Computed values

| compound | functional | result |
|---|---|---|
| Pnma CaTiO3(010) on Fd-3m Ca2Ta2O7(100), fit 2 | r2SCAN+rVV10 | shortest distance across 1.79 Å; interface dipole -0.813 eV |
| Cu3Au-type VIr3(110) with a cubic TiRu(110) overlayer | r2SCAN+rVV10 | work of separation 5.34 J/m²; shortest distance across 2.47 Å; contact potential -0.150 eV |
| I4/mcm Fe2B(001) on I41/a CaMoO4(001) | r2SCAN+rVV10 | shortest distance across 1.88 Å; interface dipole 0.632 eV |
| orthorhombic CuSe2(101) with a cubic TiN(100) overlayer, lattice match 2 | r2SCAN+rVV10 | work of separation 1.43 J/m²; shortest distance across 2.61 Å; contact potential -2.44 eV |
| P21/m HfSe3(101) on Cmc21 Cs2Se3(010) | r2SCAN+rVV10 with HSE06 band edges | valence offset (film less substrate) -0.162 eV; conduction offset (film less substrate) -0.974 eV |
| cubic Si(110) with an orthorhombic InBr(010) overlayer, lattice match 3 | r2SCAN+rVV10 | work of separation 1.03 J/m²; shortest distance across 2.34 Å; interface dipole -1.35 eV |
| trigonal GaPO4(10-10) with an orthorhombic SrSn(010) overlayer, lattice match 2 | r2SCAN+rVV10 | shortest distance across 2.42 Å |
| C2/m SrBi2O4(100) on F-43m GaP(110) | r2SCAN+rVV10 with HSE06 band edges | valence offset (film less substrate) -1.01 eV; conduction offset (film less substrate) 0.307 eV |